First-principles data

[r2SCAN+rVV10] LiSnBr3 in P6_3 (remark: without LO-TO splitting): highest optical phonon frequency at Γ = 300 1/cm
[r2SCAN+rVV10] MoSe2O7 in P1 (remark: without LO-TO splitting): highest optical phonon frequency at Γ = 991 1/cm
[HSE] KBiTi2O6 in R3 (remark: without LO-TO splitting): highest optical phonon frequency at Γ = 766 1/cm
[r²SCAN] Ac2MgTiO6 in P2_1/m (remark: without LO-TO splitting): highest optical phonon frequency at Γ = 736 1/cm
[r2SCAN+rVV10] Pb3Te2Se in P-3m1 (remark: without LO-TO splitting): highest optical phonon frequency at Γ = 134 1/cm
[r2SCAN+rVV10] K2PdP2 in Cmcm (remark: without LO-TO splitting): highest optical phonon frequency at Γ = 503 1/cm
[r²SCAN] NaVO3 in R3m (remark: without LO-TO splitting): highest optical phonon frequency at Γ = 799 1/cm
[r2SCAN+rVV10] NbSe2I2 in C2/m (remark: without LO-TO splitting): highest optical phonon frequency at Γ = 339 1/cm
[r²SCAN] K2Hg3Sn2F12 in C2/m (remark: without LO-TO splitting): highest optical phonon frequency at Γ = 586 1/cm
[r2SCAN+rVV10] cubic antiperovskite K3OBr (remark: without LO-TO splitting): highest optical phonon frequency at Γ = 270 1/cm
[r²SCAN] LiZnI7 in P1 (remark: without LO-TO splitting): highest optical phonon frequency at Γ = 255 1/cm
[r²SCAN] BiTiSbO6 in P312 (remark: without LO-TO splitting): highest optical phonon frequency at Γ = 666 1/cm
[r²SCAN] RhPSe in P213 (remark: without LO-TO splitting): highest optical phonon frequency at Γ = 395 1/cm
[r2SCAN+rVV10] Na2PtS2 in C2/m (remark: without LO-TO splitting): highest optical phonon frequency at Γ = 366 1/cm
[r²SCAN] Cs2RbYF6 in Fm-3m (remark: without LO-TO splitting): highest optical phonon frequency at Γ = 492 1/cm
[r2SCAN+D4] YSI in Pmmn (remark: without LO-TO splitting): highest optical phonon frequency at Γ = 314 1/cm
[r²SCAN] Ca2Nb2O7 in Cc (remark: without LO-TO splitting): highest optical phonon frequency at Γ = 885 1/cm
[r2SCAN+rVV10] Bi2ZrO4Cl2 in P4/mmm (remark: without LO-TO splitting): highest optical phonon frequency at Γ = 620 1/cm
[r²SCAN] Tl2SnF6 in P-3m1 (remark: without LO-TO splitting): highest optical phonon frequency at Γ = 555 1/cm
[r²SCAN] NbVO5 in Cc (remark: without LO-TO splitting): highest optical phonon frequency at Γ = 1012 1/cm
[r²SCAN] Rb2NaErF6 in Fm-3m (remark: without LO-TO splitting): highest optical phonon frequency at Γ = 514 1/cm
[r²SCAN] Na7(HPO4)2(PO4) in Pc (remark: without LO-TO splitting): highest optical phonon frequency at Γ = 3211 1/cm
[r²SCAN] h-LiBH4 (remark: without LO-TO splitting): highest optical phonon frequency at Γ = 2560 1/cm
[HSE] CsLaO2 in P63/mmc (remark: without LO-TO splitting): highest optical phonon frequency at Γ = 439 1/cm